GdCoC2 in Cc
functional: BEEF-vdW
net spin moment: 1.8 Bohr magnetons per atom

Fe2PtPdNi2 in P4/mmm, (101) slab, thickness t = 5.1 Å
functional: HSE12s
remark: doubtful: the run may have ended in a false, metastable or unconverged electronic or spin state
net spin moment: 1.6 Bohr magnetons per atom